gas-phase reaction e + Hf(GeH3)Cl3 → Hf(GeH3)Cl2 + Cl⁺ + 2e | CCSD(T)//ωB97X-D3(BJ) (remark: not checked against measurements) | 0 K thermochemical threshold energy 18.30 eV
BN (F-43m), vacancy of B next to interstitial H, charge -1, spin 1/2, about Cs symmetry, nucleus: N with 3 B at 1.52 to 1.53 Å, with the most spin | DFT-HSE06 | p-orbital spin population in the atom's PAW sphere 0.459 electrons
gaseous MoCl4(NCMe)2, name: bis(acetonitrile)tetrachloromolybdenum | binary-encounter-Bethe (BEB) theory on Hartree-Fock orbitals with an ωB97M-V threshold (remark: not checked against measurements; its ionization threshold is unsure) | total ionisation cross section σ_ion for 10 eV electrons 0.411 Å² | total ionisation cross section σ_ion for 12 eV electrons 1.65 Å²
unmodified ZrO2(001) in the monoclinic phase, ordered monolayer of the sulfonic acid C8H18O3S (R-SO3H → RSO3* + H*, R = octyl, H* on a surface anion) | optB88-vdW on rev-vdW-DF2 geometries (remark: this kind of calculation missed its lab check; at one density or more, includes a rearrangement of the surface) | molecular surface concentration (2.48 or 3.73, whichever has the lower energy per molecule) 3.73 molecules/nm²